Calculated properties

## NiPtRu₂Ge₄ [Pm], -0.8% biaxial strain in the (001) plane
MACE-MPA-0+D3(BJ) (machine-learned potential) results
ΔE vs. the undeformed cell: 1.493 meV atom⁻¹
mean in-plane normal stress in the tension-positive convention: -2.061 GPa

## Ni₃IrGeSi₃ [Pm], +1.5% biaxial strain in the (001) plane
PET-MAD-S 1.6 (machine-learned potential) results
ΔE vs. the undeformed cell: 4.561 meV atom⁻¹
mean in-plane normal stress in the tension-positive convention: 3.704 GPa

## α-cristobalite GeO2 [P41212], -1.2% biaxial strain in the (001) plane
PBE+D3(BJ) results
ΔE vs. the undeformed cell: 0.610 meV atom⁻¹
mean in-plane normal stress in the tension-positive convention: -0.507 GPa

## Hf₂CN [R3̄m], +3% biaxial strain in the (11-20) plane
PET-MAD-S 1.6 (machine-learned potential) results
ΔE vs. the undeformed cell: 31.44 meV atom⁻¹
mean in-plane normal stress in the tension-positive convention: 13.49 GPa

## tantalum(V) nitride [Imm2], -3% biaxial strain in the (001) plane
r²SCAN results
remark: doubtful
ΔE vs. the undeformed cell: 40.22 meV atom⁻¹

## SnIn [P6₃/mmc], -0.5% biaxial strain in the (11-20) plane
MACE-MPA-0 (machine-learned potential) results
ΔE vs. the undeformed cell: 0.085 meV atom⁻¹
mean in-plane normal stress in the tension-positive convention: -0.094 GPa

## rutile-type zirconia [P4₂/mnm], +3.6% biaxial strain in the (001) plane
GGA-PBE results
ΔE vs. the undeformed cell: 31.02 meV atom⁻¹
mean in-plane normal stress in the tension-positive convention: 10.20 GPa

## Pb2HfTiO6 [Fm-3m], +2% biaxial strain in the (001) plane, other dimensions held
MACE-MPA-0 (machine-learned potential) results
ΔE vs. the undeformed cell: 12.84 meV atom⁻¹
mean in-plane normal stress in the tension-positive convention: 7.289 GPa

## ZnPtSeTe [P4/mmm], +1.2% uniaxial strain along [110]
PET-MAD-S 1.6 (machine-learned potential) results
ΔE vs. the undeformed cell: 1.459 meV atom⁻¹
σ_uniaxial (tensile > 0): 1.876 GPa

## IrTi₇Si₈ [Pm], +1% biaxial strain in the (001) plane
MACE-MPA-0 (machine-learned potential) results
ΔE vs. the undeformed cell: 1.921 meV atom⁻¹
mean in-plane normal stress in the tension-positive convention: 2.118 GPa

## 21R-silicon carbide, +1.2% biaxial strain in the (0001) plane
PET-OMat-S (machine-learned potential) results
ΔE vs. the undeformed cell: 5.165 meV atom⁻¹
mean in-plane normal stress in the tension-positive convention: 6.437 GPa

## ordered InP₀.₅As₀.₅ [P4̄m2], -1% uniaxial strain along [001]
GGA-PBEsol results
ΔE vs. the undeformed cell: 0.461 meV atom⁻¹
σ_uniaxial (tensile > 0): -0.503 GPa

## PtRu₉ [P6̄m2], -1% biaxial strain in the (10-10) plane
r²SCAN results
remark: doubtful
ΔE vs. the undeformed cell: 5.709 meV atom⁻¹

## SnHf₃O₈ [Amm2], +1.5% uniaxial strain along [001]
PET-OMat-S (machine-learned potential) results
ΔE vs. the undeformed cell: 1.698 meV atom⁻¹
σ_uniaxial (tensile > 0): 3.066 GPa

## SnHfSeS₃, two-dimensional structure, +1% uniaxial strain along a shortest lattice vector
CHGNet 0.3.0 (machine-learned potential) results
ΔE vs. the undeformed cell: 0.333 meV atom⁻¹
in-plane uniaxial stress (+ tensile, − compressive): 0.276 N/m

## monoclinic hafnium oxide, +1.5% biaxial strain in the (001) plane
PET-MAD-S 1.6+D3(BJ) (machine-learned potential) results
ΔE vs. the undeformed cell: 6.636 meV atom⁻¹
mean in-plane normal stress in the tension-positive convention: 6.172 GPa

## ScGaAl2N4 [P3m1], +1.5% biaxial strain in the (0001) plane, other dimensions held
PET-MAD-S 1.6 (machine-learned potential) results
ΔE vs. the undeformed cell: 7.013 meV atom⁻¹
mean in-plane normal stress in the tension-positive convention: 6.243 GPa

## Ba2SnTiO6 [Fm-3m], -1% biaxial strain in the (001) plane
GGA-PBE results
ΔE vs. the undeformed cell: 2.794 meV atom⁻¹
mean in-plane normal stress in the tension-positive convention: -3.050 GPa

## SbVTe₄, two-dimensional structure, +3% uniaxial strain in its plane, at right angles to a shortest lattice vector
CHGNet 0.3.0 (machine-learned potential) results
remark: doubtful: it relaxed to a cell whose proportions differ from the given one's by over 8%
ΔE vs. the undeformed cell: 0.840 meV atom⁻¹
in-plane uniaxial stress (+ tensile, − compressive): 0.206 N/m

## ZnCd₂Cl₆ [C2/m], +1.6% biaxial strain in the (010) plane
PBE+D3(BJ) results
ΔE vs. the undeformed cell: 1.304 meV atom⁻¹
mean in-plane normal stress in the tension-positive convention: 0.661 GPa

## AsTe [Fm3̄m], +2.4% uniaxial strain along [111], other dimensions held
PBE+D3 results
ΔE vs. the undeformed cell: 3.776 meV atom⁻¹
σ_uniaxial (tensile > 0): 2.052 GPa

## ordered Sn₀.₃₇₅Si₀.₁₂₅Ge₀.₅ [P3m1], -2.4% biaxial strain in the (11-20) plane
PET-OMAD-S+D3(BJ) (machine-learned potential) results
ΔE vs. the undeformed cell: 9.660 meV atom⁻¹
mean in-plane normal stress in the tension-positive convention: -2.454 GPa

## rutile tin dioxide [P4₂/mnm], +3% biaxial strain in the (001) plane, other dimensions held
PW91 results
ΔE vs. the undeformed cell: 21.04 meV atom⁻¹
mean in-plane normal stress in the tension-positive convention: 7.968 GPa

## CdI2-type hafnium diselenide, -1.5% uniaxial strain along [11-20]
r²SCAN+rVV10 results
ΔE vs. the undeformed cell: 2.254 meV atom⁻¹
σ_uniaxial (tensile > 0): -1.881 GPa